r2SCAN run on HfCoNiSi₂ [P4₂/mmc, #131] (remark: doubtful: it includes the strain energy of another functional's geometry) finished: E_f = -0.74 eV atom⁻¹
LDA run on In2PAs [F-43m] (remark: doubtful: it includes the strain energy of another functional's geometry) finished: E_f = -0.21 eV atom⁻¹
PBE run on silicon dioxide (SiO₂) [C2, #5] (remark: doubtful: it includes the strain energy of another functional's geometry) finished: E_f = -2.76 eV atom⁻¹ [experimental value: SiO2 (alpha quartz, P3121): formation enthalpy -910.94 kJ/mol, or -3.1471 eV/atom]
PBEsol run on Pb₅P [R32, #155] finished: E_f = 0.16 eV atom⁻¹
PBE run on ZrMo₂IrSi₄ [Pm, #6] (remark: doubtful: it includes the strain energy of another functional's geometry) finished: E_f = -0.37 eV atom⁻¹
PBE run on SnSi₂C₃ [P3m1, #156] (remark: doubtful: it includes the strain energy of another functional's geometry) finished: E_f = 0.27 eV atom⁻¹
PBEsol run on In₄HfGeSi₂O₁₄ [Cm, #8] finished: E_f = -2.24 eV atom⁻¹
vdW-DF-cx run on Co₂Ni [Cm, #8] (remark: doubtful: it includes the strain energy of another functional's geometry) finished: E_f = 0.00 eV atom⁻¹
PBEsol run on SrPbTi₂O₆ [I4mm, #107] finished: E_f = -2.80 eV atom⁻¹
r2SCAN run on TaTiSi₂ [Cmmm, #65] (remark: doubtful: it includes the strain energy of another functional's geometry) finished: E_f = -0.37 eV atom⁻¹
optB88-vdW run on TaNb₃S₈ [P6̄m2, #187] finished: E_f = -1.27 eV atom⁻¹
PBE run on Si₃Sb₄ [I4̄3d, #220] finished: E_f = 0.34 eV atom⁻¹
rev-vdW-DF2 run on CoAuBi₄ [C2/m, #12] finished: E_f = 0.15 eV atom⁻¹
SevenNet-l3i5 (machine-learned potential) run on Sn₂GeSiO₈ [C2/m, #12] finished: E_f = -1.78 eV atom⁻¹
PBE run on BiRuO₃ [R3m, #160] finished: E_f = -0.84 eV atom⁻¹
r2SCAN run on orthorhombic germanium(II) sulfide (remark: doubtful: it includes the strain energy of another functional's geometry) finished: E_f = -0.27 eV atom⁻¹ [experimental value: formation enthalpy -0.358 eV/atom (298 K)]